crystal	symmetry	case	functional	remark	result
Ta3TiC4	I4/mmm	(100) facet, 11.0 Å thick film	DFT (r2SCAN)	-	mean distance to the closest neighbouring atom 2.156 Å; film thickness (nucleus to nucleus) 8.984 Å; min. internuclear distance 2.073 Å
Zr3SiO8	I-42m	S_O defect (4-fold site), 1 of 32 replaced	r2SCAN+rVV10	-	substitution energy E_sub 4.58 eV
NaH2S2O4	C2	Te substituting for S (3-fold site), 1 in 8	DSH	-	computed widest band gap in the vicinity of the Fermi level 5.742 eV; computed HOMO-LUMO gap 5.742 eV
PtNi3Si4	P2_1/m	(001) facet, 11.3 Å thick film	DFT (r2SCAN)	-	γ_surf 1.88 J/m²
Ca3N	P6_3/mcm	-	DFT-PBEsol	-	near-Fermi-level density of states (DOS, window half-width ≈ 0.4 eV) 0.551 states/eV per atom
Ta2Te3	-	free-standing 2D crystal	MS-PBEl	-	WF 4.33 eV
La2ScZn	P4mm	-	SevenNet-l3i5 (machine-learned potential)	-	bulk modulus 37 GPa
MgHgBeS3	P3m1	(11-20) facet, 7.7 Å thick film	r2SCAN+rVV10	-	E_vac − E_CBM 3.76 eV
Zr5S4	I4/m	-	MACE-MPA-0 (machine-learned potential)	-	volume per atom 20.5 A^3/atom
Y4ZnGa3	Imm2	(100) facet, 4.0 Å thick film	r2SCAN+rVV10	-	WF 2.84 eV
Ag4Cu	P4/nmm	(100) surface, 5.7 Å film	HSE12	-	computed band-gap energy 0.00 eV
BaCaPdAg	C2	-	HISS	-	volume per atom 30.2 A^3/atom
ZnAs2F12	P-1	free-standing 2D crystal, thickness 1 layer	r2SCAN+D3(BJ)	-	cleavage energy 0.20 J/m²
Ti6CSb	R-3	Bi_Sb defect, 1 of 4 replaced	DFT (LDA)	doubtful: it includes the strain energy of another functional's geometry	substitution energy E_sub 0.98 eV
WMo2S3Se3	P3m1	vanadium incorporated on the molybdenum sublattice (next to 3 S and 3 Se), 1 of 8 replaced	vdW-DF2	doubtful	computed widest band gap in the vicinity of the Fermi level 0.225 eV
CoPt3	R-3m	(11-20) facet, 4.1 Å thick film	DFT-PBEsol	-	WF 5.15 eV